formula  symmetry  case  method  remark  result
P_Mo at the (112)[1-10] STGB in C11b MoSi2  -  2.44 solute atoms/nm²  r²SCAN + Landauer transport  this method missed its lab check on pure metals' clean boundaries; may not be converged; sensitive to the cell, as the crystal has few channels  specific resistance added to the clean boundary's 11.9 fΩ m²; specific resistance 26.7 fΩ m²; mean electron reflection probability 77.6 %; Landauer conductance per area 0.02905 ×10¹⁵ S/m²
(001)-oriented m-ZrO2 (P21/c) between two ruthenium (0001) electrodes shorted to each other  -  8 cation planes thick, clamped to the polar phase's lattice, twofold axis a along the polar phase's long axis, hcp Ru strained to fit the film, abrupt single-domain model, at the narrower of its two interfaces  r²SCAN+rVV10  not checked against measurements; the electrode is strained by up to 5.5%  distance from the film's outermost cations to the electrode's first plane 2.80 Å; buckling of the electrode's first plane 0.25 Å; Bader charge of the nearer half of the electrode 0.57 e/nm²; mean Bader charge of the film's outermost O -1.23 e; greatest height of the film's O beyond its outermost cations 1.09 Å
4H-SiC(0001) surface with each outermost Si atom capped by a single H  -  aniline adsorbed, 0.98 nm² surface unit cell  transition-state theory on ωB97M-V//r²SCAN+rVV10  not checked against measurements; on the hexagonally stacked one of this polytype's two terraces  Arrhenius activation energy of molecular desorption (250 °C) 0.46 eV; log10 of the rate constant of molecular desorption in s⁻¹ (150 °C) 10.9; log10 of the rate constant of molecular desorption in s⁻¹ (250 °C) 12.0; log10 of the rate constant of molecular desorption in s⁻¹ (350 °C) 12.7; log10 of the rate constant of molecular desorption in s⁻¹ (450 °C) 13.1
aqueous cleavage of the Si-Br bond of Si(SiH3)3-Br (a cluster model of silicon after a halogen's etch) by water (helped by NH4⁺)  -  microsolvated by 3 extra waters, 1 mol/L etchant, associative route  ωB97M-V/C-PCM//B3LYP-D4  this method missed its lab check  Gibbs energy barrier at 25 °C (largest rise from the reactants or any minimum reached first) 40.8 kJ/mol; log10 of the Eyring rate per bond in s⁻¹ (25 °C, 1 mol/L of etchant) 5.6
amorphous InGaZnO4  -  O atom (bonded to 4 Zn; 3.79 Å from the defect) at an O vacancy holding one H (charge +1; as H on metal; the missing O was bonded to 2 In and 2 Zn; nearest metals In at 2.0 Å, Zn at 2.2 Å, Zn at 2.2 Å, In at 2.6 Å and Zn at 3.2 Å)  r²SCAN  not checked against measurements; a learned potential made the glass; without the cell's charged background, about 0.2 eV higher per unit of positive charge; with the core hole its sign may differ  initial-state O 1s binding-energy shift (relative to its element's mean in the defect-free film) 0.42 eV; initial-state O 1s binding-energy shift (relative to the same atom without the defect) 0.20 eV
an extra Cu atom in amorphous Al2SiO5  -  charge +2, Fermi level at mid-gap, mean over cells' lowest sites  DD-PBE0 on r²SCAN geometries  not checked against measurements; a learned potential made the glass  solution energy (against a free Cu atom) -1.69 eV
amorphous In-Ga-Zn oxide (In:Ga:Zn = 3:1:2)  -  Zn atom (neighbours O at 2.05, 2.11, 2.18, 2.23 and 2.26 Å; H at 1.80 Å; nearest metal Zn at 2.86 Å; 1.77 Å from the defect) at an O vacancy holding one H (charge +1; as H on metal; the missing O was bonded to 2 In and 2 Zn; nearest metals Zn at 1.8 Å, In at 2.1 Å, In at 2.5 Å, Zn at 2.6 Å and In at 3.1 Å)  r²SCAN  such values missed their lab check; a learned potential made the glass; the sign means little, as η is near 1  quadrupole coupling C_Q of ⁶⁷Zn 9.7 MHz; field-gradient asymmetry η 0.95
Hf-doped wurtzite AlN with Hf on 6.25% of cation sites and charge-compensating vacancies on 2.08% of cation sites  -  (0001) film, biaxial strain ε = 0%, one Al44Hf3N48 quasirandom cell, no domain walls  r²SCAN  not checked against measurements  elastic constant C11 369 GPa; elastic constant C12 137 GPa; elastic constant C13 108 GPa; elastic constant C33 328 GPa; elastic constant C44 112 GPa
H_i defect in amorphous Ga-Zn oxide, cation ratio Ga:Zn = 5:1  -  174-atom model no. 4  HSE  a learned potential made the glass; the activation energy is too high, to judge by measurements  long-range migration barrier from the deepest site (charge +1) 1.67 eV
cubic copper  Fm-3m  (111) cleavage through a layer of substitutional Ti on Cu sites, Ti areal density 4.52 nm⁻², i.e. 1 per 4 in-plane primitive cells, uncharged cell, interlayer spacing 2.06 Å at the cut  r²SCAN  -  traction (at a rigid opening of 0.25 Å) 18.1 GPa; traction (at a rigid opening of 0.45 Å) 21.9 GPa; traction (at a rigid opening of 0.51 Å) 22.0 GPa; traction (at a rigid opening of 0.65 Å) 21.4 GPa; traction (at a rigid opening of 0.9 Å) 17.9 GPa; traction (at a rigid opening of 1.4 Å) 10.7 GPa
amorphous multicomponent oxide with In, Ga and Zn cations in a mole ratio of 5:1:3  -  Zn atom (neighbours O at 1.87, 2.02 and 2.31 Å; H at 1.60 Å; nearest metal Zn at 2.88 Å; 1.6 Å from the defect) at an O vacancy holding one H (charge +1; as H on metal; the missing O was bonded to 3 In and 1 Zn; nearest metals Zn at 1.8 Å, In at 2.2 Å, In at 2.3 Å, In at 2.5 Å and In at 3.6 Å)  LAK on r²SCAN geometries  such values missed their lab check; a learned potential made the glass  quadrupole coupling C_Q of ⁶⁷Zn 39.2 MHz; field-gradient asymmetry η 0.70
gaseous InO2  -  name: indium dioxide  PBE0-D3(BJ)//ωB97X-D3(BJ)  not checked against measurements; a ground state's spin is unsure  adiabatic ionization energy 9.46 eV
diffusion of the Ge interstitial or interstitialcy in bulk diamond-cubic Si  -  charge state 0  GGA-PBEsol  not checked against measurements  migration barrier 0.51 eV
β-silicon nitride  -  Si monovacancy complexed with the O interstitial (V_{Si}–O_{i}), charge -3, spin 1/2, about Cs symmetry, nucleus: Si with 4 N at 1.72 to 1.75 Å, 2.47 Å from the atom with the most spin, mean of 2 alike  DD-PBE0 on HSE06 geometries  the isotropic part lacks core polarization  isotropic ²⁹Si hyperfine coupling a -2.46 MHz; axial ²⁹Si hyperfine coupling b (A∥ = a + 2b) -2.79 MHz
process GeClBr(g) + e⁻ → GeBr(g) + Cl⁺(g) + 2e⁻  -  -  PBE0-D3(BJ)//ωB97X-D3(BJ)  not checked against measurements  thermochemical threshold energy at 0 K 17.00 eV
CH2C(O)CHCO adsorbed on Co(0001)  -  -  rev-vdW-DF2  -  net Bader charge on the adsorbate -1.31 e; work function change on adsorption (one adsorbate per 0.85 nm²) -0.42 eV; highest harmonic wavenumber of the adsorbate 3038 cm-1
AlN(0001), with NH2 on three in four of the top Al atoms and NH3 on the rest  -  C atom (in C4HF5; bonded to 2 F and C, and to N of the surface) of reacted hexafluorobutadiene (split into C4HF5 (with H from the slab, on N) and F (with no bond to the surface)), coverage 1.00 per nm²  r²SCAN on r²SCAN+rVV10 geometries  the slab has an unscreened polarization field; other products may be lower  Bader charge of C (ground state) 1.59 e; Bader charge of C (with the core hole, counting its charge) 0.49 e; adsorbate's gain of Bader electrons with the core hole (which overstates the charge transfer) 0.98
reaction Ru(CH3CH)Cp(CO)2* → RuCp(CO)2* + CH3CH* on Ru(0001)  -  -  harmonic transition-state theory on rev-vdW-DF2  this method missed its lab check on barriers; the barrier may be too low, as DFT didn't follow the whole path  log10 of the forward rate constant in s⁻¹ (200 °C) 12.7; log10 of the forward rate constant in s⁻¹ (300 °C) 12.8; log10 of the forward rate constant in s⁻¹ (400 °C) 12.8; log10 of the backward rate constant in s⁻¹ (300 °C, per site at unit coverages) 3.2
cleavage of the Si–O bond by HCl in water for the Si(OH)2F-OSi(OH)3 cluster model of SiO2  -  3 more waters included explicitly, 1 mol dm⁻³ etchant with its components already associated, proceeds associatively  LC-ωPBE-D3(BJ)/SMD//B3LYP-D4  this method missed its lab check; the change with temperature is unreliable  log10 of the Eyring rate per bond in s⁻¹ (80 °C, 1 mol/L of preassociated etchant) -1.1
monoclinic HfO2(-111) hydroxylated to 2.3 bridged and 2.3 terminal OH groups/nm²  -  C atom (in C3H5O2; bonded to 3 H and C) of reacted EtCOOH (split into C3H5O2 (on Hf) and H (on O)), surface coverage 0.76 nm⁻²  PBEsol ΔSCF on r²SCAN+rVV10 geometries  its lab check passed, but had no case like this; other products may be lower  core-level C 1s binding energy (from the vacuum level of the adsorbate-free surface, calibrated to one measured line) 290.26 eV
anatase-type TiO2 with Sn occupying 7 of the Ti sites in 8 formula units  -  stress-free P-42m structure, one SQS configuration  r²SCAN+rVV10  not checked against measurements  mean bond length of Sn 2.055 Å; shortest bond of Sn 2.031 Å; effective coordination number of Sn 6; largest displacement of Sn from its ideal site 0.03 Å; mean bond length of Ti 1.978 Å; shortest bond of Ti 1.970 Å
cyclo-CH2CH2CHCHCH adsorption structure on Ir(211)  -  -  r²SCAN+rVV10//rev-vdW-DF2  the same calculation in rev-vdW-DF2 missed its lab check  formation energy (against CH4(g) and H2(g)) 3.00 eV
SiMe3F adsorbed on bare RuAl(110)  -  not dissociated, surface concentration 1.00E14 cm-2  rev-vdW-DF2  the same calculation in r2SCAN+rVV10 missed its lab check; at best metastable, as a reacted form is lower in r2SCAN+rVV10  adsorption energy (negative if bound) -0.50 eV
bare Pt(111)  -  one impact of a neutral 14.3 eV Xe atom, incident at 45° from the normal, on a line that passes 1.34 Å from Pt at the top and 1.03 Å from Pt at the top, slab at 0 K, depths below the host's highest atom, negative above it  r²SCAN molecular dynamics  one trajectory, not a mean  gain in potential energy (at 89.4 fs) 4.92 eV; gain in potential energy (at 97 fs) 5.84 eV; gain in potential energy (at 131.4 fs) 4.58 eV; gain in potential energy (at 173.1 fs) 3.68 eV; gain in potential energy (at 213 fs) 4.12 eV; gain in potential energy (at 253.1 fs) 3.83 eV